Simulation summary

Calculations on O interstitial in low-density amorphous InGaZnO$_{4}$ (4.75 g/cm³) with HSE06 (relaxed in HSE06) (remark: a learned potential made the glass; not checked against measurements, and a related check on crystals missed) yield a site-to-site variation (standard deviation) of the -1/-2 defect level of 0.20 eV and a σ[ε(-1/-2) − E$_{V}$] over sites of 0.22 eV.
Calculations on a substitutional fluorine impurity (F_O) in amorphous In-Ga-Zn-O of composition In:Ga:Zn = 3:1:2 with HSE06 (relaxed in HSE06) (remark: a learned potential made the glass; not checked against measurements; some sites trap no further electrons; some of its traps are shallow in r2SCAN, and may ionise in a larger cell) yield a site-to-site variation (standard deviation) of the +1/-1 defect level of 0.39 eV.
Calculations on F on O's site in amorphous Ga-Zn oxide (Ga:Zn = 1:1) with HISS (remark: a learned potential made the glass; not checked against measurements; some of its traps are shallow in r2SCAN, and may ionise in a larger cell) yield a site-to-site variation (standard deviation) of the +1/-1 defect level of 0.25 eV.